DFT results

At the transition-state theory on HSE06-D3(BJ)//r²SCAN+rVV10 level, the reaction [C2H2N3]* + Ru(EtCp)2 → EtCp* + [C2H2N3]Ru(EtCp) (Ru(EtCp)2 = bis(ethylcyclopentadienyl)ruthenium) at a full inhibitor layer of 1,2,4-triazole (bound by triazole + NH2* → C2H2N3* + NH3; 3.4 per nm²), less one molecule per cell, on non-crystalline Si3N4 with 4.3 surface NH2 and 4.3 surface NH per square nanometer (1.16 nm² cell, gas at 10 Pa) (remark: not checked against measurements; from a constrained structure, not a true saddle; its edge-sharing tetrahedra may be unusually reactive; one patch of a glass that a learned potential made; the final products' energy is unknown; the slab has a lower form; with estimated vibrations) shows a log10(r_net / s⁻¹) per site at 150 °C, competing reactions neglected of -58.5, a log10(r_net / s⁻¹) per site at 250 °C, competing reactions neglected of -47.6 and a log10(r_net / s⁻¹) per site at 350 °C, competing reactions neglected of -40.2.
At the transition-state theory on r²SCAN+rVV10 level, the reaction O-H* + Ru(tmm)(CO)3 → O-Ru(CO)3(tmm·H)* (Ru(tmm)(CO)3 = tricarbonyl(trimethylenemethane)ruthenium) at a full inhibitor layer of acetylacetone (enol) (bound by Hacac + OH* → C5H7O2* + H2O; 3.6 per nm²) on amorphous Al2O3 surface bearing 7.2 OH groups per nm² (1.11 nm² cell, gas at 10 Pa) (remark: not checked against measurements; a higher saddle may lie on the way; a surface atom is drawn up, over an unknown barrier; an unconfirmed saddle; one patch of a glass that a learned potential made; the product can fall back, so it assumes a further step that takes 1 s; the slab has a lower form; with estimated vibrations) shows a log10(r_net / s⁻¹) per site at 150 °C, competing reactions neglected of -34.7, a log10(r_net / s⁻¹) per site at 250 °C, competing reactions neglected of -30.8 and a log10(r_net / s⁻¹) per site at 350 °C, competing reactions neglected of -28.1.
According to transition-state theory on HSE06-D3(BJ)//r²SCAN+rVV10, the reaction O-H* + Mo(cht)(CO)3 → O-Mo(CO)3(cht·H)* (Mo(cht)(CO)3 = tricarbonyl(cycloheptatriene)molybdenum) on amorphous Ta2O5 surface bearing 4.7 OH groups per nm² (1.27 nm² cell, gas at 10 Pa) (remark: r2SCAN+rVV10 missed its lab check on sticking probabilities; one patch of a glass that a learned potential made; the product can fall back, so it assumes a further step that takes 1 s; the saddle may be that of another motion; the slab has a lower form; with estimated vibrations) has a log10(r_net / s⁻¹) per site at 150 °C, competing reactions neglected of -7.7, a log10(r_net / s⁻¹) per site at 250 °C, competing reactions neglected of -6.6, a log10(r_net / s⁻¹) per site at 350 °C, competing reactions neglected of -7.7 and a log10(r_net / s⁻¹) per site at 450 °C, competing reactions neglected of -8.8.
At the transition-state theory on HSE06-D3(BJ)//r²SCAN+rVV10 level, the reaction [C4H10O3P]* + Ru(dmbd)(CO)3 → [C4H10O3P]Ru(dmbd)(CO)2* + CO (Ru(dmbd)(CO)3 = tricarbonyl(2,3-dimethylbutadiene)ruthenium) at a full inhibitor layer of butylphosphonic acid (bound by BuPO3H2 + OH* → PC4H10O3* + H2O; 3.4 per nm²), less one molecule per cell, on amorphous SiO2 surface bearing 4.1 OH groups per nm² (1.45 nm² cell, gas at 10 Pa) (remark: not checked against measurements; a higher saddle may lie on the way; an unconfirmed saddle; one patch of a glass that a learned potential made; the reference layer relaxed to a lower form; the slab has a lower form; with estimated vibrations) shows a log10(r_net / s⁻¹) per site at 150 °C, competing reactions neglected of -13.1, a log10(r_net / s⁻¹) per site at 250 °C, competing reactions neglected of -10.8 and a log10(r_net / s⁻¹) per site at 350 °C, competing reactions neglected of -9.2.